DFT results

| Compound | Symmetry | Case | Method | WF [eV] |
|---|---|---|---|---|
| Ca$_{3}$Zn$_{2}$Si$_{4}$ | #12 | (010)-oriented surface, slab thickness = 8.2 Å | DFT-r2SCAN | 3.53 |
| WMo$_{2}$Ru$_{3}$ | #187 | (11$\bar{2}$0)-oriented surface, slab thickness = 6.9 Å | DFT (LDA) | 4.47 |
| Cu$_{2}$MoBr$_{6}$ | #148 | two-dimensional crystal, 2 layers thick | TM | 5.74 |
| SrNbO3 | R-3c | (11-20) surface, 11.4 Å film | DFT-HSE06 | 2.48 |